Compound & Symmetry & Case & Method & Remark & Result \\
\hline
cesium hexafluoroiodate(V) & R-3m & - & PBEsol+D3(BJ) & - & c$_{33}$ 22.16 GPa; c$_{44}$ 6.05 GPa; Voigt-Reuss-Hill Poisson ratio ν$_{VRH}$ 0.322; polycrystalline longitudinal sound velocity 2.493 km s⁻¹; transverse sound velocity v$_t$ of the polycrystalline aggregate 1.277 km s⁻¹; Debye temperature from elastic constants 158.8 K \\
Ga$_2$SbTeSe$_3$ & Cm & - & PET-MAD-S 1.6 (machine-learned potential) & doubtful: the cell and its end members may not have kept one structure & Ga$_2$SbSe$_4$–Ga$_2$SbTe$_4$ mixing energy (I4/m endmembers as reference) 0.171 meV per atom \\
RbSr$_2$TaO$_5$ & Immm & - & r²SCAN & - & calculated band gap E$_g$ 3.88 eV \\
rock-salt barium monoxide & Fm-3m & -2.4% biaxial strain in the (001) plane & r²SCAN & - & cell volume per atom 20.7 Å³/atom \\
Ti$_3$C$_2$Al MAX phase & - & - & r2SCAN+rVV10 & - & cell volume per atom 12.6 Å³/atom \\
La2B2O4SeS & Cm & - & GGA-PBEsol & - & electron effective mass 3.21 mₑ \\
Sc$_2$TaZn$_6$ & P6/mmm & - & MACE-MPA-0 (machine-learned potential) & - & formation enthalpy -0.21 eV per atom \\
AgBi3Se6 & P-1 & - & HSE & - & formation enthalpy -0.18 eV per atom \\
K2NaTiOF5 & I4mm & - & TM & doubtful: the cell isn't fully relaxed & cell volume per atom 14.2 Å³/atom \\
Li2Be2PAs & P-6m2 & - & GGA-PBEsol & - & calculated E$_g$^dir 1.670 eV \\
ordered Ga$_{0.25}$Al$_{0.75}$P$_{0.5}$Sb$_{0.5}$ & P-4m2 & -1% uniaxial strain along [001] & GGA-PBEsol & doubtful & ⟨ε$_∞$⟩ 11.41; static refractive index n(0) averaged over directions 3.378 \\
BaSrHf2O6 & R3 & +2.25% shear strain between [0001] and [11-20] & HSE & - & calculated band gap E$_g$ 6.08 eV \\
In3AlSb4 & Pm & on the lattice of Ga3AlSb4 & optB88-vdW & - & calculated E$_g$^dir 0.522 eV \\
TaSi$_2$C$_3$ & P6$_3$mc & - & r2SCAN+SOC & - & cell volume per atom 11.6 Å³/atom \\
Ba$_4$LiAg$_3$P$_4$ & Imm2 & - & HSE & - & frequency of the highest optical mode at Γ in the computed cell 364.0 cm^-1; BaAgP–BaLiP mixing energy (P63/mmc endmembers as reference) 0.093 meV per atom \\
SnHfSi$_2$O$_8$ & C2/m & - & MGGAC & - & calculated E$_g$^dir 4.015 eV \\